Computed values

When ordered K₁.₅Rb₀.₅Al₂As₂O (space group P1) is calculated with DFT-PBEsol, the energy of mixing from Rb2Al2As2O and K2Al2As2O in the C2/m structure is 1.873 meV/atom.